Computed values

Within r²SCAN, an O atom (bonded to 3 In and 1 Ga; 2.96 Å from the defect) at an O vacancy holding one H (charge -1; as H on metal; the missing O was bonded to 1 In, 1 Ga and 1 Zn; nearest metals In at 1.7 Å, Ga at 1.8 Å, Ga at 2.7 Å, Ga at 3.1 Å and In at 3.7 Å) in amorphous In-Ga-Zn oxide (In:Ga:Zn = 3:2:1) (remark: such values missed their lab check; a learned potential made the glass; metals trap two of the electrons, and in HSE06 such forms are almost never as stable as charge +1; includes a lasting rearrangement of the glass) is found to have a ¹⁷O C_Q of -2.35 MHz and a η (EFG) of 0.62.
Zn-site Ir in tetragonal ordered Mg0.5Zn0.5Se (P-4m2) (atomically ordered alloy) was studied in DD-RSH-CAM, where its FWHM at 300 K of the luminescence from electron capture by a centre of charge +1 equals 0.41 eV.
Within LAK on r2SCAN geometries, a Ga atom (bonded to 4 O; 3.65 Å from the defect) at an O vacancy (charge +2; the missing O was bonded to 2 In and 1 Ga; nearest metals Ga at 2.0 Å, In at 2.4 Å, In at 2.4 Å, Zn at 3.1 Å and Ga at 3.3 Å) in amorphous In-Ga-Zn-O (In:Ga:Zn = 2:1:2) (remark: such values missed their lab check; a learned potential made the glass; the sign means little, as η is near 1) is found to have a NQCC C_Q for Ga-71 of 7.4 MHz.
A C atom (in C2H5N; bonded to 3 H and N) of the adsorbed product of the step NMe2* → MeN=CH2* + H* (earlier: NMe2 is adsorbed alone) on bare (111)-oriented copper surface (adsorbate coverage of 1.14 per nm²) was studied in r2SCAN on r2SCAN+rVV10 geometries (remark: the product may have lower forms), where its C Bader charge (ground state) equals 0.32 e, its Q_Bader of C (final state, incl. core-hole charge) equals -0.80 e and its extra electrons in the adsorbate's Bader volumes with the core hole relative to the ground state (overestimate of charge transfer) equals 0.49.
Within r2SCAN+rVV10 with PBEsol's Born charges and ε∞, perovskite SrZrO3 with 1 Mg for Zr and 1 O vacancy in 8 formula units (lowest arrangement found, stress-free, space group P1, pseudocubic axes a ≤ b ≤ c, single domain at 0 K and fixed strain) (remark: not checked against measurements) is found to have an εr along a between E = −1 and +1 MV/cm of 32.3, an induced polarization along the a axis at 1 MV/cm for the stiffer field polarity of 2.76 μC cm⁻², an energy storage density at 1 MV/cm along the a axis, in the stiffer sense of 1.37 J/cm³, an electric-field-induced polarisation at 1 MV/cm along the softer of the ±a directions of 2.78 μC cm⁻² and an energy storage density at 1 MV/cm along the a axis, in the softer sense of 1.38 J/cm³.
Within RPBE//r2SCAN+rVV10, the etch step (*O)3Si(CH3) + HF(g) + HF(g) → (*O)2SiF(CH3) + *OH + HF(g) (HF breaking the Si-O back bond, with a second HF as the proton's relay) on α-cristobalite SiO2 (101) slab, Si-CH3 coverage 4.9 nm⁻² (1.63 nm² slab model) (remark: not checked against measurements) is found to have a combined adsorption energy E_ads of both molecules in the pre-reaction complex (negative if favourable) of -0.41 eV, a relative energy of the separated products (separated reactants = 0) of 1.20 eV, a reaction energy from separated reactants to separated products at the most favorable site found of -0.05 eV and a reaction energy from separated reactants to adsorbed products of 1.26 eV.
Within r²SCAN, an In atom (neighbours O at 2.07, 2.15, 2.19, 2.19, 2.20 and 2.48 Å; nearest metal Zn at 2.91 Å; 5.59 Å from the defect) at an O vacancy with one H 2.7 Å away (charge 0; as H on metal; the missing O was bonded to 2 In and 2 Zn; the metals nearest to the vacant site are In at 2.0 Å, Zn at 2.0 Å, In at 2.2 Å, Zn at 2.7 Å and Ga at 3.6 Å) in amorphous In-Ga-Zn oxide (In:Ga:Zn = 5:1:6) (remark: not checked against measurements; a learned potential made the glass; this method's Ga and In couplings were 30 to 70% too small in two measured radicals; the isotropic part lacks core polarization; this form is never the stable one in HSE06) is found to have a Fermi contact term for ¹¹⁵In of 47.1 MHz, a weakest principal hyperfine coupling to the indium-115 nucleus of 43.9 MHz, a ¹¹⁵In HFCC (intermediate-magnitude principal component) of 44.3 MHz and a principal hyperfine parameter Aii of ¹¹⁵In (largest in magnitude) of 52.9 MHz.
Within HSE06, an O atom (bonded to 3 Al at 1.81 to 1.96 Å; 4.8 Å from the defect's centre; 4.0 Å into the amorphous Al2O3 from the interface at the C face (000-1) of 4H-SiC) at an O vacancy (charge 0; 1.8 Å into the amorphous Al2O3 from the interface at the C face (000-1) of 4H-SiC) in a stack of 4H-SiC(0001) with an overlayer of Al2O3 (remark: one small model of the interface) is found to have a ground-state intrinsic atomic orbital (IAO) charge on the oxygen atom of -0.87 e.
Within harmonic transition-state theory on rev-vdW-DF2, the reaction Ni(tmeda)Cl2* → Ni(CH3N(CH2)CH2CH2N(CH3)CH3)Cl2* + H* on Ni/Si-terminated NiSi(111) precovered with 3.9 I per nm² (1.54 nm² cell, tmeda: tetramethylethylenediamine) (remark: this method missed its lab check on clean surfaces' barriers; the barrier may be too high, as the path starts above the reactants' lowest state; the barrier may be too low, as DFT didn't follow the whole path; may be too fast, as any rise to the separated fragments isn't counted) is found to have a log10 of the forward rate constant in s⁻¹ at 200 °C of -5.0, a log10 of the forward rate constant in s⁻¹ at 300 °C of -1.8 and a log10 of the forward rate constant in s⁻¹ at 400 °C of 0.5.
H interstitial in amorphous In-Ta-O (In:Ta = 5:1) was studied in r²SCAN (remark: a learned potential made the glass; not checked against measurements; some of its traps are shallow in r2SCAN, and may ionise in a larger cell), where its inter-site SD of the energy change on going from the hydride to a hydroxyl beside two trapped electrons at net charge -1 equals 0.47 eV.
Within PBEsol + Landauer transport, cobalt replacing nickel at a Σ9 (221)/[1-10] symmetrical tilt grain boundary in NiAl with the CsCl structure (4.06 at/nm² of solute) (remark: the same calculation in r2SCAN missed its lab check on pure metals' clean boundaries; a lower structure may exist; the solute hardly binds there; the solute's site lies off the boundary plane; what a magnetic solute adds depends strongly on the functional; the functionals differ on the solute's moment; may not be converged; its magnetic state is unsure) is found to have an excess specific resistance relative to the clean boundary of 0 fΩ m², an ASR (area-specific resistance) of 1.06 fΩ m², a mean electron reflectivity of 53.1 % and an area-normalized Landauer conductance of 0.4994 ×10¹⁵ S/m².
An O atom (neighbours Ga at 1.88 Å (which has 4 O), Ga at 2.04 Å (5 O), In at 2.22 Å (6 O), In at 2.49 Å (5 O)) in InGaZnO4 quenched into the amorphous state at 270 K ps⁻¹ (defect-free melt-quenched model 5, after rearrangement to a lower-energy configuration, 1 eV broadening, energies calibrated against the measured peak of ZnO) was studied in r2SCAN with a full core hole (remark: such values missed their lab check; a learned potential made the glass), where its O K-edge absorption threshold (taken at a cross-section of 0.25 Mb) equals 532.03 eV, its centroid energy of the O K-edge absorption spectrum between 528 and 548 eV equals 538.49 eV, its location of the 1st of 2 maxima in the O K-edge absorption cross-section equals 534.2 eV and its energy of the 2nd of 2 peaks in the O K-edge XANES equals 536.5 eV.
The reaction B(C2H5)2* → BC2H5* + H* + C2H4(g) (β-hydride elimination; the group's β H atom goes to a surface Ge atom that is three or more bonds from its site) at the two atoms of one dimer (Ge-B(C2H5)2 and Ge-H) on otherwise clean 1 ML Ge/Si(001)-(2×1) (lateral cell area of 2.36 nm²) was studied in rev-vdW-DF2//r2SCAN+rVV10 (remark: not checked against measurements; a spin crossing wasn't calculated; the saddle covers only part of the step), where its forward reaction barrier, Ea,fwd equals 1.79 eV, its energy barrier of the reverse surface reaction, from adsorbed products equals 0.19 eV and its energetic span of the reaction path, desorption included (largest rise from any state to a later one) equals 2.29 eV.
Within PBEsol, sphalerite-structure AlN:(Be,Ge) with 25 at.% Be and 25 at.% Ge relative to all cations (zero stress, one Al24Be12Ge12N48 special quasirandom structure (SQS)) (remark: not checked against measurements) is found to have an a-axis length of 4.298 angstrom.
the reaction AlH3(N(CH3)3)* → AlH3* + N(CH3)3* on Al/Ir-terminated IrAl(110) precovered with 15.6 Ir per nm² (lateral cell area: 1.02 nm²) was studied in harmonic transition-state theory on RPBE//rev-vdW-DF2 (remark: a bond is so stretched that an adsorbate may be little more than its pieces; an adsorbed state may be short-lived; it may split as it lands; no saddle, and the path may rise further; may be too fast, as any rise to the separated fragments isn't counted), where its log10 of the forward rate constant in s⁻¹ at 200 °C equals 1.2, its log10 of the forward rate constant in s⁻¹ at 300 °C equals 3.4 and its log10 of the forward rate constant in s⁻¹ at 400 °C equals 5.0.
Within PBEsol, the band of the symmetric Si-F stretch of F bonded to Mo and Si (one mode per cell) at the reacting site before the step F* + SiF3* → SiF4 (earlier: SiF4 dissociates at its bond to F) on Mo(110) with no preadsorbed species (A_cell = 1.1 nm²) (remark: not checked against measurements) is found to have an IR band intensity per simulation cell (electric field along the surface normal) of 17 km/mol.